With r2SCAN+SOC, we obtain for Cu2CdSiSTe2Se (Cm) (+1.2% shear strain between [100] and [010]) a strain energy of 0.173 meV per atom and a τ_shear of 0.190 GPa.
Calculations on ZrNi5 (Cmmm) (+1.6% uniaxial strain along [010]) with EAM (force field) yield a strain energy of 0.858 meV per atom and a stress along the uniaxial loading direction (positive for tension) of 1.462 GPa.
With PET-OMAD-S (machine-learned potential), we obtain for HfNi5 (Cmmm) (+1.5% biaxial strain in the (100) plane) a strain energy of 4.009 meV per atom and an average in-plane stress (σxx + σyy)/2 (tensile > 0) of 3.506 GPa.
Calculations on PbSn2ZnS4 (Cm) (+1.5% biaxial strain in the (100) plane) with DFT-PBEsol yield a strain energy of 1.763 meV per atom and an average in-plane stress (σxx + σyy)/2 (tensile > 0) of 0.771 GPa.
Calculations on CO2 (C2) (-3% biaxial strain in the (001) plane, other dimensions held) with SevenNet-l3i5 (machine-learned potential) yield a strain energy of 18.05 meV per atom and an average in-plane stress (σxx + σyy)/2 (tensile > 0) of -10.74 GPa.
Calculations on SrW2O6 (C2/m) (-1.5% biaxial strain in the (001) plane) with DFT-r2SCAN yield a strain energy of 5.988 meV per atom and an average in-plane stress (σxx + σyy)/2 (tensile > 0) of -4.615 GPa.
With DFT (LDA), we obtain for WMo2STe3Se2 (Cm) (+3% biaxial strain in the (001) plane) a strain energy of 22.00 meV per atom and an average in-plane stress (σxx + σyy)/2 (tensile > 0) of 5.262 GPa.
Calculations on MoSeTe (R3m) (+3% biaxial strain in the (0001) plane) with rev-vdW-DF2 yield a strain energy of 20.53 meV per atom and an average in-plane stress (σxx + σyy)/2 (tensile > 0) of 4.753 GPa.
Calculations on InAlS3 (R3m) (+1.5% biaxial strain in the (0001) plane) with PET-OMat-S+D3(BJ) (machine-learned potential) yield a strain energy of 3.490 meV per atom and an average in-plane stress (σxx + σyy)/2 (tensile > 0) of 1.743 GPa.
Calculations on rock salt ScN (Fm-3m) (+3% biaxial strain in the (110) plane, other dimensions held) with OFR2 yield a strain energy of 30.79 meV per atom and an average in-plane stress (σxx + σyy)/2 (tensile > 0) of 14.20 GPa.
Calculations on BaYCuS3 (Cmcm) (+1.12% shear strain between [001] and [010]) with r2SCAN+D3(BJ) yield a strain energy of 0.142 meV per atom and a τ_shear of 0.180 GPa.
With r2SCAN-L, we obtain for Al5P3As2 (R3m) (-1.2% biaxial strain in the (0001) plane) a strain energy of 3.894 meV per atom and an average in-plane stress (σxx + σyy)/2 (tensile > 0) of -2.344 GPa.
With DFT-PBEsol, we obtain for InGa3P3Sb (P3m1) (-0.8% biaxial strain in the (11-20) plane) a strain energy of 1.191 meV per atom and an average in-plane stress (σxx + σyy)/2 (tensile > 0) of -1.042 GPa.
With MACE-MPA-0 (machine-learned potential), we obtain for AuPt2Zn (I-4m2) (-2% biaxial strain in the (001) plane) a strain energy of 5.552 meV per atom and an average in-plane stress (σxx + σyy)/2 (tensile > 0) of -2.995 GPa.
With DFT-r2SCAN, we obtain for MoN2 (P-6m2) (-3% biaxial strain in the (0001) plane, other dimensions held) a strain energy of 43.26 meV per atom and an average in-plane stress (σxx + σyy)/2 (tensile > 0) of -25.44 GPa.
With DFT-r2SCAN, we obtain for Sr2ZnO2Br2 (C2/m) (+0.5% biaxial strain in the (100) plane) a strain energy of 0.221 meV per atom and an average in-plane stress (σxx + σyy)/2 (tensile > 0) of 0.321 GPa.
Calculations on CsBeBrCl2 (Cc) (+2.4% uniaxial strain along [100]) with PET-OMat-S (machine-learned potential) yield a strain energy of 0.869 meV per atom and a stress along the uniaxial loading direction (positive for tension) of 0.325 GPa.
Calculations on Mg2BeHgZn2Te6 (C2) (+6.75% shear strain between [100] and [010]) with DFT-r2SCAN yield a strain energy of 10.78 meV per atom and a τ_shear of 1.704 GPa.
With DFT-r2SCAN, we obtain for HgZn4Te5 (R3m) (+1.5% uniaxial strain along [1-100]) a strain energy of 1.226 meV per atom and a stress along the uniaxial loading direction (positive for tension) of 0.881 GPa.
With DFT-PBEsol, we obtain for K2AgSb (Cmcm) (-2.25% uniaxial strain along [100]) a strain energy of 2.046 meV per atom and a stress along the uniaxial loading direction (positive for tension) of -0.898 GPa.
Calculations on anti-CdCl2-type Y2C (+3% shear strain between [11-20] and [1-100]) with PET-OMat-S (machine-learned potential) yield a strain energy of 3.019 meV per atom and a τ_shear of 1.414 GPa.
Calculations on Ga9NAs8 (P31m) (+2.4% biaxial strain in the (10-10) plane) with r2SCAN+rVV10 yield a strain energy of 12.41 meV per atom and an average in-plane stress (σxx + σyy)/2 (tensile > 0) of 3.898 GPa.
With DFT-PBEsol, we obtain for BaSr3O4 (Pm-3m) (-2% biaxial strain in the (001) plane) a strain energy of 9.572 meV per atom and an average in-plane stress (σxx + σyy)/2 (tensile > 0) of -4.319 GPa.
With DFT-r2SCAN, we obtain for BaB2HfO6 (R-3) (+2% uniaxial strain along [11-20], other dimensions held) a strain energy of 4.063 meV per atom and a stress along the uniaxial loading direction (positive for tension) of 4.917 GPa.
Calculations on Ga2SSe2 (Imm2) (-1% biaxial strain in the (001) plane) with DFT-PBEsol yield a strain energy of 1.362 meV per atom and an average in-plane stress (σxx + σyy)/2 (tensile > 0) of -0.810 GPa.
With DFT-r2SCAN, we obtain for Ag2CdGeSe3Te (Cm) (+1.6% biaxial strain in the (010) plane, other dimensions held) a strain energy of 4.730 meV per atom and an average in-plane stress (σxx + σyy)/2 (tensile > 0) of 1.648 GPa.
With MEAM (force field), we obtain for Mn3FeNi2 (P4/mmm) (-1.5% biaxial strain in the (110) plane) a strain energy of 5.103 meV per atom and an average in-plane stress (σxx + σyy)/2 (tensile > 0) of -4.739 GPa.
Calculations on SnSi6C (P-42m) (+2.4% biaxial strain in the (001) plane, other dimensions held) with HSEsol yield a strain energy of 15.68 meV per atom and an average in-plane stress (σxx + σyy)/2 (tensile > 0) of 5.438 GPa.
Calculations on SiC (P3m1) (+3% biaxial strain in the (11-20) plane) with DFT-PBEsol yield a strain energy of 30.79 meV per atom and an average in-plane stress (σxx + σyy)/2 (tensile > 0) of 15.20 GPa.
Calculations on B3N2P (Imm2) (+2.4% biaxial strain in the (100) plane) with DFT-PBEsol yield a strain energy of 19.24 meV per atom and an average in-plane stress (σxx + σyy)/2 (tensile > 0) of 16.24 GPa.
Calculations on Ga3AlN4 (I-42m) (+2.4% biaxial strain in the (001) plane, other dimensions held) with DFT-PBEsol yield a strain energy of 15.86 meV per atom and an average in-plane stress (σxx + σyy)/2 (tensile > 0) of 9.221 GPa.
Calculations on A15 V3Au (Pm-3n) (+1.2% biaxial strain in the (001) plane) with DFT-HSE06 yield a strain energy of 6.150 meV per atom and an average in-plane stress (σxx + σyy)/2 (tensile > 0) of 5.747 GPa.